{"formula": "a free-standing (111) film of 2 cation layers cut from polar orthorhombic (Pca21) HfO2", "case": "polar axis c, with 1 × (F⁻ added on the positive face and O replaced by F on the negative face) per 45 Å² cell", "xc": "r2SCAN+rVV10", "remark": "not checked against measurements", "specific surface energy (mean of both faces, relative to the crystal and free HF and H2O at 0 K) [J m-2]": 1.08, "relative energy ΔE with the bulk m-phase (P21/c) and isolated HF and H2O at 0 K as reference states [meV per cation]": 803.8, "ΔE_bulk of the parent phase relative to the m-phase (P21/c) [meV per cation]": 44.8, "ΔE per added surface charge pair vs. the bare slab (HF consumed, H2O released, ΔE < 0 is favorable) [eV]": -2.918, "ΔE_vac (P+ surface minus P− surface) [eV]": 0.63, "ionisation energy minus that of the adsorbate-free film (taken from the bulk valence band edge, mean of both sides) [eV]": 0.30}
{"formula": "freestanding (111)-oriented monoclinic Hf0.5Zr0.5O2 (P21/c) thin film with a thickness of 5 cation layers", "case": "Hf and Zr in alternate planes, 1×2 cell, bare", "xc": "PBEsol on r2SCAN+rVV10 geometries", "remark": "not checked against measurements", "specific surface energy (mean of both faces) [J m-2]": 1.34, "energy with respect to the bulk monoclinic (P21/c) phase [meV per cation]": 409.5, "magnitude of the vacuum potential step across the slab [eV]": 0.01}
{"formula": "free-standing (010) slab of polar orthorhombic (Pca21) ZrO2 with 6 cation layers", "case": "polar axis c, at +3% biaxial strain, bare", "xc": "PBEsol on r2SCAN+rVV10 geometries", "remark": "not checked against measurements; it may have no barrier to the lower form; only metastable", "specific surface energy (mean of both faces, relative to the equally strained crystal) [J m-2]": 1.55, "energy above the unstrained bulk P21/c phase [meV per cation]": 588.1, "magnitude of the vacuum potential step across the slab [eV]": 0.00}